KLi3U4S12 (Im-3)
functional: r²SCAN
electron density of states mass: 11 m_e
effective density of conduction states at 300 K: 9.7e+20 per cm³
distance to the next conduction band of its spin: 0.00 eV
hole density of states mass: 38 m_e
effective density of valence states at 300 K: 5.8e+21 per cm³
distance to the next valence band of its spin: 0.00 eV